Calculated properties

1. (101) surface of α-cristobalite SiO$_2$ with 4.9 Q³ silanols/nm², band of the rock of CH3 bonded to C (mixed with the C-C stretch of CH3 bonded to C; 2 modes per cell) at the reacting site after the step O-H* + Ru(EtCp)(dmpd) → O-Ru(EtCp)* + Hdmpd (dmpd = 2,4-dimethylpentadienyl), cell covering 1.6 square nanometres: r2SCAN+rVV10 (remark: such values missed their lab check in r2SCAN+rVV10; the product may have lower forms) intensity-weighted centroid of the harmonic frequencies 1077 cm-1, harmonic wavenumber ν̃ of the deuterated analogue (D instead of H) 889 cm-1